Simulation summary

the gas-phase protolysis HfF3I + HI → HfF2I2 + HF / ωB97M-V//ωB97X-D3(BJ) (remark: this method missed its lab check on activation energies; the saddle lies below the separated products) / activation enthalpy at 298 K (from separated reactants, singlet path): 34.5 kJ/mol
vapor-phase protonolysis MeCpPtMe3 + CH3CH2OH → Pt(CH3CH2O)(CH3)3 + MeCpH, MeCpH: 1-methylcyclopentadiene / r2SCAN-D4//ωB97X-D3(BJ) (remark: the same calculation in ωB97M-V missed its lab check on activation energies; the saddle lies below the separated products) / activation enthalpy at 298 K (from separated reactants, singlet path): 51.7 kJ/mol
the gas-phase abstraction RhH(PF3)4 + Cl → Rh(PF3)4 + HCl / r2SCAN-D4//ωB97X-D3(BJ) (remark: the same calculation in ωB97M-V missed its lab check on activation energies) / activation enthalpy at 298 K (from separated reactants, doublet path): -83.8 kJ/mol
gas-phase ligand exchange between MoH2Cl2 and BH3 to form MoH3Cl and BH2Cl / r2SCAN-D4//ωB97X-D3(BJ) (remark: not checked against measurements; the saddle lies below the separated products) / activation enthalpy at 298 K (from separated reactants, triplet path): -41.7 kJ/mol
the gas-phase protolysis Rh(MeCp)(chd) + CH3CH2OH → Rh(CH3CH2O)(chd) + MeCpH, MeCpH: 1-methylcyclopentadiene, chd: 1,3-cyclohexadiene / PBE0-D3(BJ)//ωB97X-D3(BJ) (remark: the same calculation in ωB97M-V missed its lab check on activation energies; the saddle lies below the separated products) / activation enthalpy at 298 K (from separated reactants, singlet path): 120.3 kJ/mol
bimolecular gas-phase abstraction step CH3 + IrCl(CO)3 → CH3Cl + Ir(CO)3 / PW6B95-D3(BJ)//ωB97X-D3(BJ) (remark: the same calculation in ωB97M-V missed its lab check on activation energies; strong spin-orbit coupling is left out) / activation enthalpy at 298 K (from separated reactants, doublet path): 60.2 kJ/mol
gas-phase proton-transfer reaction SiCl(CH3)2(NH2) + NH3 → SiCl(CH3)(NH2)2 + CH4 / PW6B95-D3(BJ)//ωB97X-D3(BJ) (remark: the same calculation in ωB97M-V missed its lab check on activation energies) / activation enthalpy at 298 K (from separated reactants, singlet path): 169.0 kJ/mol
the gas-phase abstraction Nb(CH3)3Cl2 + Cl → Nb(CH2)(CH3)2Cl2 + HCl / ωB97M-V//ωB97X-D3(BJ) (remark: this method missed its lab check on activation energies) / activation enthalpy at 298 K (from separated reactants, doublet path): -15.2 kJ/mol
gas-phase reaction MoO2(acac)2 + SiH3NHSiH3 → MoO(N(SiH3)2)(acac)2(OH), second reactant: a molecular model of an imide bridge; surface modeled: silicon nitride; acac: acetylacetonate / PW6B95-D3(BJ)//ωB97X-D3(BJ) (remark: not checked against measurements; part of the path wasn't followed, so the barrier may be higher) / activation enthalpy at 298 K (from separated reactants, singlet path): 116.9 kJ/mol
gas-phase proton-transfer reaction WO2(OH)Cl + H2O → WO2(OH)2 + HCl / r2SCAN-D4//ωB97X-D3(BJ) (remark: the same calculation in ωB97M-V missed its lab check on activation energies) / activation enthalpy at 298 K (from separated reactants, singlet path): 24.3 kJ/mol
gas-phase oxidative addition of PH3 to RhCl(PF3) to form RhH(PH2)Cl(PF3) / PW6B95-D3(BJ)//ωB97X-D3(BJ) (remark: the same calculation in ωB97M-V missed its lab check on activation energies) / activation enthalpy at 298 K (from separated reactants, triplet path): -21.0 kJ/mol
the gas-phase ligand exchange WBr5 + SiH(CH3)3 → WHBr4 + SiBr(CH3)3 / PBE0-D3(BJ)//ωB97X-D3(BJ) (remark: not checked against measurements; strong spin-orbit coupling is left out) / activation enthalpy at 298 K (from separated reactants, doublet path): 9.3 kJ/mol
gas-phase protolysis Ir(MeCp)(chd) + HBr → Ir(chd)Br + MeCpH, MeCpH: 1-methylcyclopentadiene, chd: 1,3-cyclohexadiene / ωB97M-V//ωB97X-D3(BJ) (remark: this method missed its lab check on activation energies) / activation enthalpy at 298 K (from separated reactants, singlet path): 94.2 kJ/mol
the gas-phase protolysis Rh(CH2CHCH2)(CO)2 + CH3C(O)OH → Rh(CH3C(O)O)(CO)2 + CH3CHCH2 / r2SCAN-D4//ωB97X-D3(BJ) (remark: the same calculation in ωB97M-V missed its lab check on activation energies; part of the path wasn't followed, so the barrier may be higher) / activation enthalpy at 298 K (from separated reactants, singlet path): 35.4 kJ/mol
the gas-phase protolysis MoOCl4 + CH3CH2OH → MoO(CH3CH2O)Cl3 + HCl / PBE0-D3(BJ)//ωB97X-D3(BJ) (remark: the same calculation in ωB97M-V missed its lab check on activation energies) / activation enthalpy at 298 K (from separated reactants, singlet path): -5.4 kJ/mol
gas-phase abstraction Pt(MeCp)(CH3)3 + CF3 → Pt(cyclo[C(CH2)CHCHCHCH])(CH3)3 + CHF3 / r2SCAN-D4//ωB97X-D3(BJ) (remark: the same calculation in ωB97M-V missed its lab check on activation energies) / activation enthalpy at 298 K (from separated reactants, doublet path): 8.4 kJ/mol
gas-phase proton-transfer reaction SiBr4 + (CH3)3CNH2 → SiBr3NHC(CH3)3 + HBr / PW6B95-D3(BJ)//ωB97X-D3(BJ) (remark: the same calculation in ωB97M-V missed its lab check on activation energies) / activation enthalpy at 298 K (from separated reactants, singlet path): 35.1 kJ/mol
the gas-phase protolysis MoH(NH2)Cp2 + NH3 → Mo(NH2)2Cp2 + H2 / PBE0-D3(BJ)//ωB97X-D3(BJ) (remark: the same calculation in ωB97M-V missed its lab check on activation energies) / activation enthalpy at 298 K (from separated reactants, singlet path): 175.2 kJ/mol
gas-phase protolysis Pt(CH3)3Cp + N2H4 → Pt(NH2NH)(CH3)2Cp + CH4 / PBE0-D3(BJ)//ωB97X-D3(BJ) (remark: the same calculation in ωB97M-V missed its lab check on activation energies) / activation enthalpy at 298 K (from separated reactants, singlet path): 158.9 kJ/mol
the gas-phase protolysis Zr(CH3O)Cl3 + CH3OH → Zr(CH3O)2Cl2 + HCl / PBE0-D3(BJ)//ωB97X-D3(BJ) (remark: the same calculation in ωB97M-V missed its lab check on activation energies; the saddle lies below the separated products) / activation enthalpy at 298 K (from separated reactants, singlet path): 3.7 kJ/mol
SiH2I2 + SiHCl → SiH2ISiHClI (insertion, gas phase) / ωB97M-V//ωB97X-D3(BJ) (remark: this method missed its lab check on activation energies) / activation enthalpy at 298 K (from separated reactants, singlet path): -8.7 kJ/mol
ligand-exchange reaction BCl3 + Si(CH3)3[N(CH3)2] → BCl2N(CH3)2 + SiCl(CH3)3 in the gas phase / r2SCAN-D4//ωB97X-D3(BJ) (remark: not checked against measurements) / activation enthalpy at 298 K (from separated reactants, singlet path): 2.3 kJ/mol
the gas-phase protolysis HfI4 + H2O2 → Hf(OOH)I3 + HI / CCSD(T)//ωB97X-D3(BJ) (remark: the same calculation in ωB97M-V missed its lab check on activation energies; its basis overbinds saddles with such heavy atoms, so the barrier is probably too low) / activation enthalpy at 298 K (from separated reactants, singlet path): -4.3 kJ/mol
gas-phase proton-transfer reaction NbHF4 + H2 → NbH2F3 + HF / CCSD(T)//ωB97X-D3(BJ) (remark: the same calculation in ωB97M-V missed its lab check on activation energies; the saddle lies below the separated products; its basis overbinds saddles with such heavy atoms, so the barrier is probably too low) / activation enthalpy at 298 K (from separated reactants, singlet path): 147.0 kJ/mol
gas-phase protonolysis of the Rh–Cp bond in CpRh(CO)2 by HBr, giving RhBr(CO)2 + CpH / PW6B95-D3(BJ)//ωB97X-D3(BJ) (remark: the same calculation in ωB97M-V missed its lab check on activation energies; a lower saddle may exist) / activation enthalpy at 298 K (from separated reactants, singlet path): 89.9 kJ/mol
gas-phase reaction Sn(N(CH3)2)4 + Si2H6 → SnH(N(CH3)2)3 + CH3N(CH3)SiH2SiH3 / r2SCAN-D4//ωB97X-D3(BJ) (remark: not checked against measurements) / activation enthalpy at 298 K (from separated reactants, singlet path): 21.0 kJ/mol
gas-phase proton-transfer reaction Hf(CH3O)4 + N2H4 → Hf(NH2NH)(CH3O)3 + CH3OH / r2SCAN-D4//ωB97X-D3(BJ) (remark: the same calculation in ωB97M-V missed its lab check on activation energies; the saddle lies below the separated products) / activation enthalpy at 298 K (from separated reactants, singlet path): -9.8 kJ/mol
the gas-phase protolysis MoH2(EtCp)2 + HCl → MoH2(EtCp)Cl + EtCpH, EtCpH: 1-ethylcyclopentadiene / r2SCAN-D4//ωB97X-D3(BJ) (remark: the same calculation in ωB97M-V missed its lab check on activation energies; the saddle lies below the separated products) / activation enthalpy at 298 K (from separated reactants, singlet path): 83.3 kJ/mol
gas-phase proton-transfer reaction SiH2(OCH3)2 + H2 → SiH3OCH3 + CH3OH / PW6B95-D3(BJ)//ωB97X-D3(BJ) (remark: the same calculation in ωB97M-V missed its lab check on activation energies) / activation enthalpy at 298 K (from separated reactants, singlet path): 212.0 kJ/mol
gas-phase proton-transfer reaction GeH4 + H2O2 → GeH3OOH + H2 / r2SCAN-D4//ωB97X-D3(BJ) (remark: the same calculation in ωB97M-V missed its lab check on activation energies) / activation enthalpy at 298 K (from separated reactants, singlet path): 152.0 kJ/mol
gas-phase ligand exchange between WBr5 and SiH2Cl2 to form WBr4Cl and SiH2BrCl / r2SCAN-D4//ωB97X-D3(BJ) (remark: not checked against measurements; strong spin-orbit coupling is left out) / activation enthalpy at 298 K (from separated reactants, doublet path): 61.5 kJ/mol
gas-phase proton-transfer reaction Hf(CH3O)4 + HI → Hf(CH3O)3I + CH3OH / PBE0-D3(BJ)//ωB97X-D3(BJ) (remark: the same calculation in ωB97M-V missed its lab check on activation energies) / activation enthalpy at 298 K (from separated reactants, singlet path): -19.3 kJ/mol